Ca10Bi4O3 [I4/mmm]; r²SCAN+rVV10; volume per atom 24 Å³ per atom
Pt2Bi3 [R-3], (10-11)-oriented surface; r²SCAN; surface formation energy 0.7 J/m2
W3Mo3Ge2Si10 [Cmmm]; r²SCAN; density 8.55 g/cm^3; E_coh 5.60 eV per atom; electronic density of states at the Fermi level N(EF) 0.068 per eV per atom
BaTm2O4 [Pnma]; r²SCAN (remark: 4f moments left out); magnetic moment 0.0 μ_B/atom
CsLa3SnTe3 [P21/m], (001)-oriented surface; r²SCAN (remark: may be polar); surface formation energy 0.6 J/m2
Cu2MgRe2Cl12 [P2]; HSE06; calculated bandgap 1.2 eV
AcVO3 [I4/mcm]; HSE06; volume per atom 12 Å³ per atom
GaAlN2 [Pna21]; r²SCAN+rVV10; shear modulus 122 GPa; E-modulus 306 GPa
Pt3Sb2 [Ibam], point defect V_{Pt}^{0}, Pt-rich conditions; r²SCAN; E_f 0.8 eV
Sc2CuAu [Fm-3m], point defect V_{Cu}^{0}; r²SCAN; M_tot(with vacancy) − M_tot(pristine) 0.00 μ_B
Pb16PdZr3Ti12O48 [P4mm]; HSEsol; formation energy from the elements -2.4 eV per atom
RhBO3 [R-3c]; B3LYP; formation energy from the elements -1.9 eV per atom